Computed values

Q: What does r2SCAN+rVV10 give for IrSb3S6 (P21/m) (at 600 K)?
A: The phonon frequency below which 50% of the heat is carried for a grain size of 100 nm is 57 cm^-1 and the phonon frequency below which 90% of the heat is carried for a grain size of 100 nm is 119 cm^-1.